{"compound": "AlMoB", "space_group": "No. 15", "system": "Al-site Ga, 1 out of 10", "method": "DFT (PBEsol)", "unit cell dimension a [Å]": 3.189, "lattice parameter b [Å]": 13.95, "lattice parameter c [Å]": 3.094, "d_avg (doped site to nearest atom) [Å]": 2.335, "relative change in volume per atom [%]": -0.061}
{"compound": "Pd₂CaGe₂(100) slab", "space_group": "No. 139", "system": "6.5 Å thick film", "method": "DFT-LDA", "workfunction [eV]": 4.24}
{"compound": "Ti₃TaSi₄", "space_group": "No. 47", "system": "neutral missing Si atom (site 1 of 2), 32-atom supercell, referenced to the pure elements", "method": "PET-OMAD-S (machine-learned potential)", "defect formation enthalpy ΔH_f [eV]": 2.06}
{"compound": "ZrCo₂Si₂", "space_group": "No. 69", "method": "revPBE", "calculated band-gap energy [eV]": 0.00}
{"compound": "In₃Ag₂(0001) slab", "space_group": "No. 164", "system": "5.8 Å thick film", "method": "DFT-LDA", "remark": "doubtful: it includes the strain energy of another functional's geometry", "surface formation energy [J/m2]": 0.65}
{"compound": "ordered SbGaSe₂Te₀.₅S₀.₅", "space_group": "No. 6", "method": "r2SCAN+rVV10", "remark": "doubtful: it includes the strain energy of another functional's geometry", "formation energy per atom [eV atom⁻¹]": -0.34}
{"compound": "AlKF₄(100) slab", "space_group": "No. 119", "system": "11.0 Å thick film", "method": "DFT (PBEsol)", "ionization potential (IP) [eV]": 8.78}
{"compound": "Cu₂Ni(010) slab", "space_group": "No. 71", "system": "8.8 Å thick film", "method": "r2SCAN meta-GGA", "remark": "doubtful", "DOS near E_F (about ±0.2 eV) [states/eV per atom]": 0.698}
{"compound": "ScAuSSe", "space_group": "No. 156", "method": "PBE+D3(BJ)", "unit cell dimension a [Å]": 4.203, "mass per unit volume [g cm⁻³]": 6.220, "average nearest-neighbor distance [Å]": 2.484, "average interlayer distance d [Å]": 6.158}
{"compound": "PtCo", "system": "(001)-oriented slab, t_film ≈ 9 Å, surface ∥ parent {10-10}_hex, Si replacing the outermost Pt", "method": "DFT (PBEsol)", "calculated band-gap energy [eV]": 0.00}
{"compound": "ordered CoGe₀.₂₅Si₀.₇₅", "space_group": "No. 146", "system": "Ge-site As, 1 out of 4", "method": "PET-OMat-S (machine-learned potential)", "substitution energy E_sub [eV]": 0.53}
{"compound": "TiCoLi₂O₄(010) slab", "space_group": "No. 12", "system": "7.4 Å thick film", "method": "DFT (PBE)", "remark": "doubtful", "maximum local spin moment [μ_B]": 2.467}
{"compound": "ordered In₀.₅Ga₀.₅AlO₃", "space_group": "No. 8", "method": "DFT (PBE)", "unit cell dimension a [Å]": 12.51, "lattice parameter b [Å]": 3.102, "lattice parameter c [Å]": 5.902}
{"compound": "fluorite-type CoSi2", "space_group": "Fm-3m", "method": "DFT (PBE)", "unit cell dimension a [Å]": 5.358, "experiment": "a = 5.365 Å (300 K)"}
{"compound": "Sn₂VS₆", "space_group": "No. 12", "method": "PBE+D3(BJ)", "average interlayer distance d [Å]": 5.542}
{"compound": "NbTiGe₄(110) slab", "space_group": "No. 22", "system": "6.6 Å thick film", "method": "DFT (PBE)", "average nearest-neighbor distance [Å]": 2.560, "film thickness measured between the outermost atomic centers [Å]": 6.255, "min. internuclear distance [Å]": 2.516}
{"compound": "ordered Ga₀.₅Al₀.₅BN₂(010) slab", "space_group": "No. 8", "system": "5.7 Å thick film", "method": "DFT (PBEsol)", "ionization potential (IP) [eV]": 5.41}
{"compound": "diamond cubic Si", "space_group": "Fd-3m", "system": "neutral Li interstitial, 54-atom cell, from the pure elements", "method": "DFT (PBEsol)", "defect formation enthalpy ΔH_f [eV]": 0.15}
{"compound": "LaLuO3", "space_group": "P21/m", "system": "(010) surface, 5.6 Å film", "method": "r2SCAN meta-GGA", "ionization potential (IP) [eV]": 3.89}
{"compound": "AlInMgO₄", "space_group": "No. 160", "system": "neutral Al on the In site, periodic cell with 28 atoms", "method": "WC", "calculated largest energy gap near the Fermi level [eV]": 2.501, "calculated HOMO-LUMO gap [eV]": 2.501}
{"compound": "NbTaC(11-20) slab", "space_group": "No. 156", "system": "9.3 Å thick film", "method": "WC", "DOS near E_F (about ±0.2 eV) [states/eV per atom]": 0.589}
{"compound": "AgTcO4", "space_group": "I41/a", "system": "(001) surface, 11.1 Å film", "method": "SevenNet-0 (machine-learned potential)", "surface formation energy [J/m2]": 0.13}
{"compound": "PtSTe(11-20) slab", "space_group": "No. 156", "system": "9.6 Å thick film", "method": "r2SCAN meta-GGA", "remark": "doubtful", "DOS near E_F (about ±0.2 eV) [states/eV per atom]": 0.273}
{"compound": "ordered Ta₀.₅Nb₀.₅As₀.₅P₀.₅", "space_group": "No. 44", "system": "neutral missing P atom, 36-atom supercell, referenced to the pure elements", "method": "vdW-DF-cx", "remark": "doubtful: it includes the strain energy of another functional's geometry", "defect formation enthalpy ΔH_f [eV]": 4.77}
{"compound": "Mo₅As₄", "space_group": "No. 87", "system": "neutral missing As atom, periodic cell with 27 atoms", "method": "DFT-LDA", "DOS near E_F (about ±0.4 eV) [states/eV per atom]": 0.591}
{"compound": "anti-Ruddlesden–Popper Bi₂Ca₄O", "method": "SevenNet-0 (machine-learned potential)", "volume [Å3/atom]": 27.2}
{"compound": "AlInMnO₄", "space_group": "No. 74", "system": "neutral missing O atom (next to 2 Al, 1 In and 1 Mn), periodic cell with 28 atoms", "method": "DFT (PBE)", "remark": "not the ground state", "total spin moment m_s of the cell [μ_B]": 20, "maximum local spin moment [μ_B]": 4.578}
{"compound": "NiPtGeSi(100) slab", "space_group": "No. 31", "system": "5.3 Å thick film", "method": "PW91", "workfunction [eV]": 4.61}
{"compound": "ordered Hf₀.₂₅Ti₀.₇₅O₂", "space_group": "No. 65", "system": "neutral missing O atom (site 3 of 3), 24-atom supercell, referenced to the pure elements", "method": "MACE-MPA-0 (machine-learned potential)", "defect formation enthalpy ΔH_f [eV]": 4.36}
{"compound": "ordered Ge₀.₅Si₀.₅O₂", "space_group": "No. 113", "system": "neutral O self-interstitial, 24-atom supercell, referenced to the pure elements", "method": "MACE-MPA-0 (machine-learned potential)", "defect formation enthalpy ΔH_f [eV]": 4.44}
{"compound": "PdBaNaH₃", "space_group": "No. 194", "system": "Na-site Li, 1 out of 6", "method": "PBE0@PBE", "calculated largest energy gap near the Fermi level [eV]": 3.035, "calculated HOMO-LUMO gap [eV]": 3.035}
{"compound": "SnPbSe2", "space_group": "P4/mmm", "method": "AM05", "volume [Å3/atom]": 27.6}